At the r²SCAN+rVV10 level, the (11-21) surface of Sc6IrSb2 (space group P-62m) shows a surface energy of 1.4 J/m2.
At the r2SCAN level, Gd24ScGa7O48 (space group No. 8) shows a volume of 14 Å³/atom.
According to r²SCAN+U, ScMoO4 (space group No. 60) has a bulk modulus of 184 GPa.
At the r2SCAN level, copper titanate (space group No. 14) shows a bulk modulus of 168 GPa.
At the r2SCAN level, the ZnIn2GeP4(103) surface (space group No. 121) shows a surface energy of 0.9 J/m2.
According to r2SCAN, ScZr4N6 (space group No. 12) has a density of 5.82 g/cm³, an energy above competing phases of 40 meV/atom, a cohesive energy of 6.92 eV/atom and a states at Fermi level of 0.18 per eV per atom.
According to r²SCAN+U, CoPt3O6 (space group No. 65) has a shear modulus of 81 GPa and a Young's modulus of 217 GPa.
At the r2SCAN level, La3YO6 (space group R-3) shows an energy of formation of -3.7 eV/atom.
According to r²SCAN+rVV10, AgIn3Sb2Te2 (space group No. 115) has a bulk modulus of 45 GPa.
According to QSGW with the vertex, Rb2HgSe2 (space group No. 55) has a band gap by QSGW with the vertex of 3.78 eV and a least direct gap by QSGW with the vertex of 3.78 eV.
According to r2SCAN, ScRhAl (space group No. 62) has an energy of formation of -1.0 eV/atom.
According to r2SCAN, PrAsO3 (space group No. 11) has a volume of 14 Å³/atom.
According to RPBE, the holmium digallide(10-11) surface (space group No. 191) (remark: on (10−11), C next to Ga, O to Ho) has a barrier to splitting adsorbed CO2 in RPBE of 0.82 eV.
At the RPBE level, dizirconium silicide (space group No. 140) (remark: +1.72 eV and +1.54 eV on other faces) shows an adsorption energy of H less that of Cl by RPBE of 1.29 eV.
According to r²SCAN, against HSE06's band edges, a Mg(i) center in Mg2Ti3O8 (space group No. 186) has a defect's deepest level, from the nearer band edge of 0.61 eV.
According to r2SCAN, the yttrium hexaboride(100) surface (space group No. 221) has a work function of 4.5 eV. When YB6 (Pm-3m) is measured, the work function is 2.22 eV (extrapolated to 0 K; increases linearly with temperature, thermionic emission).
According to r2SCAN, a V(O)⁰ center in Y2Sc4O9 (space group No. 165) has a change of the net moment by a vacancy of 0.00 μB.
At the r2SCAN level, Hg8Cd7PtO16 (space group C2/m) shows a shear modulus of 19 GPa and a Young's modulus of 52 GPa.
At the r²SCANh level, La7Cu16ZrO32 (space group No. 1) shows a volume of 12 Å³/atom.
According to r2SCAN, the TiNbRe2(211) surface (space group No. 225) has a work function of 4.0 eV.
According to r²SCAN+rVV10, the chalcopyrite BeSnAs2(114) surface (space group No. 122) has a surface energy of 1.1 J/m2.
At the r2SCAN level, MoAlSi (space group P3212) shows an adsorption energy of O by r2SCAN of -1.52 eV, an adsorption energy of N by r2SCAN of -1.25 eV and an adsorption energy of N less that of O by r2SCAN of 0.277 eV.
At the r²SCAN+U+rVV10 level, CaCu2O2 (space group No. 141) shows a density of 5.19 g/cm³ and an energy above competing phases of 31 meV/atom.
According to DD-RSH-CAM, as a correction to r²SCAN, the rock-salt magnesium selenide(100) surface has an ionisation energy by DD-RSH-CAM of 5.95 eV and an electron affinity by DD-RSH-CAM of 2.85 eV.
According to r²SCAN+rVV10, CuHg2GaSe4 (space group No. 121) has a volume of 25 Å³/atom.
At the r2SCAN level, Mg2Pd3Au (space group P21/m) shows a density of 9.95 g/cm³, an energy above competing phases of 10 meV/atom, a cohesive energy of 3.79 eV/atom and a states at Fermi level of 0.36 per eV per atom.
According to r2SCAN, Y4Rh7As6 (space group No. 229) has a density of 8.67 g/cm³, an energy above competing phases of 8 meV/atom, a cohesive energy of 5.32 eV/atom and a states at Fermi level of 0.40 per eV per atom.
At the r²SCAN, of the electrons alone, at long wavelengths level, monoclinic gallium sesquisulfide shows a refractive index of 2.361 and a birefringence of 0.043. Experiment gives Ga2S3 (Cc) a size of the birefringence of 0.0239 (β, monoclinic, single crystal).
According to r²SCAN+rVV10, the NbBrCl4(101) surface (space group No. 2) has a surface energy of 0.1 J/m2.
At the r²SCAN+rVV10 level, the (0001) surface of InNbO3 (space group R-3) shows a surface energy of 0.1 J/m2.
At the r2SCAN level, the (0001) surface of MnCo5 (space group P-62m) shows an adsorption energy of H2O by r2SCAN of -0.63 eV, an adsorption energy of NH3 by r2SCAN of -0.84 eV and an adsorption energy of H2O less that of NH3 by r2SCAN of 0.216 eV.
According to vdW-DF-cx, the hafnium tritelluride(10-3) surface (space group No. 11) (remark: perhaps lowered by a distortion) has a surface energy of 0.3 J/m2.